{"compound": "gaseous MgCp(tBu)", "system": "name: (tert-butyl)(cyclopentadienyl)magnesium", "method": "ωB97X-D3(BJ)", "Mg Hirshfeld charge [e]": 0.53, "q_Hirshfeld(Cp) [e]": -0.21, "Hirshfeld charge of the tBu ligand [e]": -0.32}